[hybrid DFT (HSE06)] As-vacancy defect near the interface of pseudomorphically strained Al0.25Ga0.75As on GaAs(001), 6.4 Å deep in GaAs, measured from interface 1, 4-fold coordinated by Ga (remark: one site in one model; this method missed its lab check): thermodynamic charge-state transition energy (+1/-1) from the valence band top of GaAs = 0.67 eV, E_CBM(GaAs) − ε(+1/-1) = 0.57 eV, thermodynamic charge-state transition energy (+1/-1) from the valence band top of Al0.25Ga0.75As = 0.81 eV, E_CBM(Al0.25Ga0.75As) − ε(+1/-1) = 0.76 eV
[DFT (r2SCAN)] bixbyite indium oxide (space group Ia-3), H–O complex (H_i–O_i), M_tot = 1 μ_B at q = +2, M_tot = 0 μ_B at q = +1, metastable state at q = +1 (remark: the pair isn't bound at some charges; the host also self-traps holes; from an extrapolated curve; such barriers missed their lab check, and real ones can be far lower): hole capture barrier E_b (classical, CCD, initial charge state q = +1) = 0.20 eV, E_b (Marcus), hole capture, q = +1 = 0.23 eV
[HSE06 ΔSCF on r2SCAN+rVV10 geometries] bare Cu2O(111), surface Cu atom (bonded to O; 1.0 Å below the adsorbate-free surface's top heavy atom; one of 3 alike) beside reacted SiH2(NHtBu)2 (split into C8H21N2Si (on Cu and O) and OH (with O from the slab, with no bond to the surface)), coverage 0.81 per nm² (remark: its lab check passed, but had no case like this; another termination may be more stable; the surface is metastable, as it has a lower form; includes a rearrangement of the slab; other products may be lower; less sure for a transition metal in a compound): ΔBE(Cu 2p3/2) vs. the substrate peak = 0.22 eV
[rev-vdW-DF2] reaction Ni(CH2CHCH2)(Cp)* → Ni(CH2CHCH)(Cp)* + H* on Si-terminated NiSi2(111) precovered with 5.2 H per nm², lateral cell area: 1.15 nm² (remark: this method missed its lab check on clean surfaces' barriers): activation energy from the adsorbed reactant = 1.22 eV, transition-state energy relative to the gas-phase reactant = -0.33 eV
[DFT (r2SCAN)] amorphous ternary oxide containing indium and gallium in a mole ratio of 1 to 2, O atom (bonded to 1 In and 2 Ga; 2.04 Å from the defect) at interstitial H (charge +1; as a hydroxyl; nearest metals Ga at 2.4 Å, In at 2.6 Å, In at 2.7 Å, In at 3.0 Å and Ga at 3.1 Å) (remark: such values missed their lab check; a learned potential made the glass): nuclear quadrupole coupling constant C_Q of ¹⁷O = 4.64 MHz, asymmetry parameter η of the electric field gradient tensor = 0.34
[HSE06-D3(BJ)//r2SCAN+rVV10] (001) surface of monoclinic ZrO2, hydroxylated with 7.5 bridging OH per nm², reaction O-AlMeCl* + H2O → O-AlCl(OH)* + CH4 (co-reactant's ligand exchange; following O-H* + AlMe2Cl → O-AlMeCl* + CH4; the grafted Al is bonded to two O and one OH of the surface), lateral cell size 1.07 nm² (remark: r2SCAN+rVV10 missed its lab check on barriers; a higher saddle may lie on the way; the barrier may be largely the molecule's release from another site): activation energy from the adsorbed state = 1.16 eV, ΔE‡ relative to separated reactants = 0.20 eV, ΔE‡_rev (adsorbed products → TS) = 1.96 eV
[HSE06 ΔSCF on r2SCAN+rVV10 geometries] anatase TiO2(101) fluorinated to 5.2 terminal and 5.2 bridging F per nm², Si atom (in H2ISi; bonded to 2 H and I, and to F of the surface) of reacted SiH2I2 (split into FH2ISi (with F from the slab, with no bond to the surface) and I (on Ti)), 0.86 nm⁻² coverage (remark: its lab check passed, but had no case like this; other products may be lower): Si 2p3/2 binding energy (referenced to the vacuum level of the adsorbate-free surface, calibrated to one measured line) = 108.18 eV
[r2SCAN with half a core hole] non-crystalline In–Ga–Zn oxide with [In]:[Ga]:[Zn] = 1:4:1, O atom (neighbours Ga at 1.97 Å (which has 6 O), In at 2.12 Å (6 O), Ga at 2.16 Å (5 O), In at 2.16 Å (6 O)), sample 3, generated by quenching, no defect introduced, smeared by 1 eV, energy axis anchored to the peak position measured for ZnO (remark: not checked against measurements; a learned potential made the glass): X-ray absorption cross-section σ at O K-edge peak 1 of 3 = 1.14 Mb, cross section at the 2nd of 3 maxima in the O K-edge NEXAFS = 1.02 Mb, oxygen K-edge X-ray absorption cross section at peak 3 of 3 = 1.00 Mb